Computed values

pristine AlN (101̄0) facet, surface Al atom (bonded to 3 N, and to Ru of the adsorbate; 0.2 Å below the adsorbate-free surface's top heavy atom; one of 2 alike) beside adsorbed RuCp2 (with a ligand detached from its metal), adsorbate coverage of 1.08 per nm² / PBEsol ΔSCF on r²SCAN+rVV10 geometries (remark: its lab check passed, but had no case like this; partly dissociated, with a bond stretched by over 18%) / aluminum 2p3/2 core-electron binding energy shift (ΔCEBE) from the same level in the substrate: 0.68 eV